Calculated properties

With DFT-r2SCAN, we obtain for a regular Al-O bond near the interface of Al2O3 on Al0.25Ga0.75N(0001) (1.6 Å into the amorphous Al2O3 from interface 1, the Ga face, (0001), of Al0.25Ga0.75N against Al2O3, total charge 0, reaction: Al-O + H2 → Al-H + H-O) (remark: one path at one site in one model; not checked against measurements) a forward barrier of 0.37 eV.
Calculations on the etch step *CuF + *F → CuF2(g) (the Cu is an adatom, and takes F from the terrace) on Cu(100) whose terrace holds 8.9 F atoms per nm² (simulation cell with a 1.01 nm² cross-section parallel to the surface) with RPBE//r2SCAN+rVV10 (remark: not checked against measurements; the saddle may be that of another motion) yield an activation barrier of -0.03 eV and a reverse barrier (from the adsorbed products) of 0.77 eV.
With LAK with a full core hole on r2SCAN geometries, we obtain for the O atom (of those within 4 Å) whose 1s level changes most at an O vacancy (charge +2) in amorphous InGaZnO4 of low density (4.75 g/cm³) (remark: such values missed their lab check; a learned potential made the glass; some sites include a lasting rearrangement of the glass) an onset of the O K-edge absorption (where the cross-section reaches 0.25 Mb, with 1 eV broadening, calibrated to ZnO's measured peak, mean over 15 sites) of 531.49 eV, an onset of the O K-edge absorption (where the cross-section reaches 0.25 Mb, with 1 eV broadening, calibrated to ZnO's measured peak, lowest of 15 sites) of 529.71 eV, an onset of the O K-edge absorption (where the cross-section reaches 0.25 Mb, with 1 eV broadening, calibrated to ZnO's measured peak, highest of 15 sites) of 532.25 eV, a scatter (1σ) of the onset of the O K-edge absorption (over 15 sites) of 0.75 eV, a centroid of the O K-edge absorption (over 528 to 548 eV, with 1 eV broadening, calibrated to ZnO's measured peak, mean over 15 sites) of 538.42 eV and a centroid of the O K-edge absorption (over 528 to 548 eV, with 1 eV broadening, calibrated to ZnO's measured peak, lowest of 15 sites) of 538.02 eV.
Calculations on SiH4 adsorbed on hydroxylated monoclinic HfO2(-111), with 2.3 terminal OH and 2.3 bridging OH per nm² (coverage 0.76 per nm², intact) with RPA+rSE@PBEsol//r2SCAN+rVV10 (remark: not checked against measurements) yield an adsorption energy (negative if bound) of -0.39 eV.